Calculated properties

When the gas-phase abstraction Co(Me-amd)2 + OH → Co(CH3NC(CH2)NCH3)(Me-amd) + H2O (Me-amd: N,N'-dimethylacetamidinate) is calculated with transition-state theory with Eckart tunneling on ωB97M-V//ωB97X-D3(BJ) (remark: not checked against measurements; overstated, as the saddle lies below the reactants), the log₁₀ of the rate coefficient in cm³ molecule⁻¹ s⁻¹ at 100 °C in the high-pressure limit is -9.3, the log₁₀ of the rate coefficient in cm³ molecule⁻¹ s⁻¹ at 200 °C in the high-pressure limit is -9.7, the log₁₀ of the rate coefficient in cm³ molecule⁻¹ s⁻¹ at 300 °C in the high-pressure limit is -10.2 and the log₁₀ of the rate coefficient in cm³ molecule⁻¹ s⁻¹ at 400 °C in the high-pressure limit is -10.5.
We ran transition-state theory with Eckart tunneling on PBE0-D3(BJ)//ωB97X-D3(BJ) on gas-phase protolytic ligand exchange between MoBr₄ and CH₃CH(CH₃)OH forming Mo(CH₃CH(CH₃)O)Br₃ and HBr (remark: the same calculation in ωB97M-V missed its lab check on rates) and found that its log₁₀ of the rate coefficient in cm³ molecule⁻¹ s⁻¹ at 100 °C in the high-pressure limit is -14.8, its log₁₀ of the rate coefficient in cm³ molecule⁻¹ s⁻¹ at 200 °C in the high-pressure limit is -14.8, its log₁₀ of the rate coefficient in cm³ molecule⁻¹ s⁻¹ at 300 °C in the high-pressure limit is -14.7 and its log₁₀ of the rate coefficient in cm³ molecule⁻¹ s⁻¹ at 400 °C in the high-pressure limit is -14.7.